Computed values

r2SCAN run on In₂AlAsSe₃ in Cm finished: refractive index for light polarized at θ = 70° from z and φ = 0° from x = 2.667, refractive index for polarisation parallel to the b-axis = 2.700, refractive index for light polarized at θ = 20° from z and φ = 180° from x = 2.744
r2SCAN+rVV10 run on Ba₂Ag₂AsP in P6̄m2, at T = 600 K finished: phonon frequency below which 50% of the heat is carried = 49 1/cm, phonon frequency below which 90% of the heat is carried = 93 1/cm
r2SCAN+U run on CoU₂O₆ in P321, at T = 300 K finished: κ_L along a in a single 100 nm grain = 2.9 W/m-K, b-axis lattice thermal conductivity of a single 100 nm grain = 2.9 W/m-K, intragranular κ_lat along the c axis (grain size 100 nm) = 4.2 W/m-K
r2SCAN run on CsPbPO₄ in Pnma finished: nearest-neighbour P–O distance = 1.53 angstrom, nearest-neighbour Pb–O distance = 2.34 angstrom, nearest-neighbour Cs–O distance = 2.98 angstrom
r2SCAN+U run on AgFe(CO₃)₂ in R3̄, at T = 600 K finished: median v_g of heat-carrying phonons along the direction of lowest κ = 1.7 km/s, median lifetime of heat-carrying phonons along the direction of lowest thermal conductivity = 5.0 ps
r2SCAN run on Cs2NaAu3(CN)6 in P63/mmc finished: mean force-constant self-term for Cs = 22 N/m, mean force-constant self-term for Na = 50 N/m, mean force-constant self-term for Au = 202 N/m, mean force-constant self-term for C = 731 N/m, mean force-constant self-term for N = 629 N/m
r2SCAN with spin–orbit coupling run on KMo₃S₃ in P6₃/m, n-type carriers (remark: The undoped crystal's own electrons and holes change the coefficient by 10 μV/K or more up to 10²⁰ per cm³ at 300 K, up to 10²⁰ at 600 K and up to 10²⁰ at 900 K, and the second set's often at heavier doping and lower temperature too. Those values hang on the overlap, and on giving electrons and holes the same relaxation time. r2SCAN can close a real gap. HSE06 gives these bands no gap) finished: thermopower at 600 K for a doping level of 1e+18 cm⁻³ = -2 μV K⁻¹, thermopower at 600 K for a doping level of 1e+19 cm⁻³ = -3 μV K⁻¹, thermopower at 600 K for a doping level of 1e+20 cm⁻³ = -7 μV K⁻¹, thermopower at 600 K for a doping level of 1e+21 cm⁻³ = -23 μV K⁻¹
r2SCAN+rVV10 run on Rb₃TaS₄ in Pnma, at T = 300 K finished: κ_L along a in a single 100 nm grain = 0.31 W/m-K, b-axis lattice thermal conductivity of a single 100 nm grain = 0.34 W/m-K, intragranular κ_lat along the c axis (grain size 100 nm) = 0.27 W/m-K
r2SCAN with spin–orbit coupling run on Ba₃Sc₂F₁₂ in P4/mbm, n-type carriers (remark: The electrons are so heavy that they may hop rather than move in bands, which the calculation assumes) finished: maximum PF/τ at room temperature = 3.3 ×10¹⁰ W/(m K² s), maximum PF/τ at 600 K = 3.4 ×10¹⁰ W/(m K² s), maximum PF/τ at 900 K = 2.9 ×10¹⁰ W/(m K² s)
r2SCAN run on IrF₄ in Fdd2, at T = 600 K finished: median v_g of heat-carrying phonons along the direction of lowest κ = 1.1 km/s, median lifetime of heat-carrying phonons along the direction of lowest thermal conductivity = 10 ps
r2SCAN run on Gd₅Ru₂O₁₂ in C2/m finished: direction-averaged coefficient of linear thermal expansion (CLTE) at room temperature = 6.5 ppm/°C, mean α_L (300–1000 K) = 7.6 ppm/°C, fully quasi-harmonic thermal expansion coefficient at room temperature = 6.7 ppm/°C, mean Gruneisen coefficient γ(300 K) = 1.28, isochoric temperature derivative of pressure at room temperature = 3.1 MPa/K, relative volume increase due to zero-point motion = 0.58 % of volume
r2SCAN+rVV10 run on SrSe₃ in P4̄2₁m (remark: without LO-TO splitting) finished: highest optical phonon frequency at Γ = 251 1/cm
r2SCAN run on SrRuO₃ in P2₁/m finished: ΔE_f = -1.98 eV per atom
r2SCAN run on CoCr₂Se₄ in C2/m, at T = 300 K finished: third-order force as a percentage of the second-order force for classical thermal displacements = 18, percentage contribution of four-phonon processes to the scattering of heat-carrying phonons = 11, Wigner coherence term as a percentage of total κ_L = 5
HSE06 with spin–orbit coupling run on Ge₂O₃ in R3̄, p-type carriers finished: thermopower at 600 K for a doping level of 1e+18 cm⁻³ = 534 μV K⁻¹, thermopower at 600 K for a doping level of 1e+19 cm⁻³ = 338 μV K⁻¹, thermopower at 600 K for a doping level of 1e+20 cm⁻³ = 157 μV K⁻¹, thermopower at 600 K for a doping level of 1e+21 cm⁻³ = 65 μV K⁻¹
HSE06 with spin–orbit coupling run on Zn3In2F8 in C2/m, holes finished: maximum PF/τ at room temperature = 7.8 ×10¹⁰ W/(m K² s), maximum PF/τ at 600 K = 17 ×10¹⁰ W/(m K² s), maximum PF/τ at 900 K = 24 ×10¹⁰ W/(m K² s)